Computed values

compound; space group; system; theory; remark; result
zinc blende Al0.83Sc0.17N doped with 2.08% In on the cation sites; -; σ = 0, single SQS configuration, Al39Sc8InN48; DFT-LDA; not checked against measurements; unit-cell parameter a 4.431 angstrom
wurtzite GaN with 50% In on the cation sublattice; -; σ = 0, single SQS configuration, Ga24In24N48; r²SCAN; not checked against measurements; "unit-cell parameter a 3.365 angstrom; unit-cell dimension along the c axis 5.447 angstrom"
h-BN-like AlN constrained to flat layers with 16.7% cation-site Sc forming continuous columns along [0001]; -; Al40Sc8N48 periodic cell, no epitaxial constraint, relaxed lattice; r²SCAN+rVV10; -; "unit-cell parameter a 3.350 angstrom; unit-cell dimension along the c axis 4.243 angstrom"
wurtzite AlN alloyed with Zn and Zr at 8.33% and 8.33% of the cation sites, respectively; -; (0001) film, equibiaxial strain 0%, one SQS realization, cell contents Al40Zn4Zr4N48; GGA-PBEsol; not checked against measurements; "unit-cell parameter a 3.171 angstrom; unit-cell dimension along the c axis 5.015 angstrom"
LaRh2Si2; I4/mmm; -; r²SCAN; -; "a-axis lattice constant 4.123 angstrom; length of lattice vector c 10.361 angstrom"
wurtzite GaN alloyed with Li and Hf at 12.5% and 25% of the cation sites, respectively; -; σ = 0, single SQS configuration, Ga30Hf12Li6N48; r²SCAN; not checked against measurements; "unit-cell parameter a 3.320 angstrom; unit-cell dimension along the c axis 5.144 angstrom"
layered hexagonal phase of Al0.67Sc0.33N with hafnium on 6.25% of the cation sites and a compensating cation-vacancy concentration of 2.08% of those sites, constrained to stay flat; -; σ = 0, single SQS configuration, Al28Sc16Hf3N48; r²SCAN+rVV10; not checked against measurements; "unit-cell parameter a 3.461 angstrom; unit-cell dimension along the c axis 4.315 angstrom"
perovskite SrTiO3/SrSnO3 (111) superlattice; -; 1/1 cation-layer stacking, stress-free, P21/c symmetry, apc ≤ bpc ≤ cpc; DFT-LDA; not checked against measurements; "cell parameter a 3.923 angstrom; b-axis length 3.933 angstrom; length of lattice vector c 3.933 angstrom; V/Z 60.70 Å^3; average cation–anion–cation bond angle between linked octahedra 162.3 °; max(abs(α − 90°), abs(β − 90°), abs(γ − 90°)) 0.2 °"